Fe2As3Te (No. 6) / HSE06 / calculated band gap 0.00 eV